At the r2SCAN level, Na$_{2}$OsO$_{5}$ (Cc, No. 9) shows a bulk modulus of 32 GPa.

According to r²SCAN+rVV10, Ti$_{3}$TaS$_{8}$ (R$\bar{3}$m, No. 166) has a bulk modulus of 43 GPa.

According to r2SCAN, Sc4Ti3O12 (P1) has a bulk modulus of 181 GPa.

According to r2SCAN, La$_{4}$Ga$_{3}$Al (Pmm2, No. 25) has a bulk modulus of 47 GPa.

According to r2SCAN, AlTi$_{7}$N$_{8}$ (Fm$\bar{3}$m, No. 225) has a bulk modulus of 293 GPa.

At the r2SCAN level, FeIr3Al4 (P4/mmm) shows a bulk modulus of 240 GPa.

According to r2SCAN, ThCoGa$_{4}$ (Cmcm, No. 63) has a bulk modulus of 109 GPa.

At the r²SCAN+rVV10 level, copper(I) sulfate (Fddd, No. 70) shows a bulk modulus of 72 GPa.

According to r2SCAN, Fr$_{2}$NaScF$_{6}$ (Fm$\bar{3}$m, No. 225) has a bulk modulus of 39 GPa.

According to r2SCAN, CaZrNi$_{2}$ (P4/mmm, No. 123) has a bulk modulus of 80 GPa.

According to r2SCAN, IrCu2Zn6 (P-3m1) has a bulk modulus of 129 GPa.

According to r²SCAN+rVV10, C$_{6}$H$_{4}$Cl$_{2}$N$_{2}$NiO (P2/c, No. 13) has a bulk modulus of 26 GPa.

According to r²SCAN+rVV10, C15H12BrNO (P21) has a bulk modulus of 12 GPa.

According to r²SCAN+rVV10, C$_{20}$H$_{20}$CoN$_{2}$O$_{8}$ (P$\bar{1}$, No. 2) has a bulk modulus of 24 GPa.

According to r²SCAN+rVV10, Cu3ZrTe4 (P-43m) has a bulk modulus of 36 GPa.

According to r²SCAN+rVV10, KAs (P2$_{1}$2$_{1}$2$_{1}$, No. 19) has a bulk modulus of 20 GPa.

According to r²SCAN+rVV10, SrCu (P6$_{3}$/mmc, No. 194) has a bulk modulus of 26 GPa.

At the r2SCAN level, Y$_{2}$Ru$_{2}$Ge$_{2}$C (C2/m, No. 12) shows a bulk modulus of 127 GPa.

At the r2SCAN level, Ca$_{4}$AgGa$_{3}$ (Pmm2, No. 25) shows a bulk modulus of 38 GPa.

According to r²SCAN+rVV10, La$_{3}$SnO (Pm$\bar{3}$m, No. 221) has a bulk modulus of 78 GPa.

According to r2SCAN, Ca$_{3}$ZnGa$_{3}$ (C2/m, No. 12) has a bulk modulus of 46 GPa.

At the r2SCAN level, Mg$_{6}$HfO$_{8}$ (Fm$\bar{3}$m, No. 225) shows a bulk modulus of 138 GPa.

At the r2SCAN level, C36 TaZn$_{2}$ (P6$_{3}$/mmc, No. 194) shows a bulk modulus of 169 GPa.

At the r2SCAN level, Mg$_{3}$Ir (P6$_{3}$/mmc, No. 194) shows a bulk modulus of 83 GPa.

At the r2SCAN level, Tb$_{3}$NiGe$_{2}$ (Pnma, No. 62) shows a bulk modulus of 81 GPa.

At the r2SCAN level, Zn7P10 (Fdd2) shows a bulk modulus of 76 GPa.

At the r²SCAN+rVV10 level, SiNCl (Pca2$_{1}$, No. 29) shows a bulk modulus of 38 GPa.

At the r2SCAN level, Cu$_{5}$Zn$_{2}$Al$_{2}$ (C2/m, No. 12) shows a bulk modulus of 138 GPa.

At the r2SCAN level, CaRh2PdB (P4/mmm) shows a bulk modulus of 157 GPa.

At the r²SCAN+U level, Sr3Ti2MoO9 (C2/m) shows a bulk modulus of 184 GPa.

At the r2SCAN level, double perovskite Ba$_{2}$CaOsO$_{6}$ shows a bulk modulus of 125 GPa.

According to r²SCAN+rVV10, Cs$_{2}$LiNbS$_{4}$ (P$\bar{1}$, No. 2) has a bulk modulus of 20 GPa.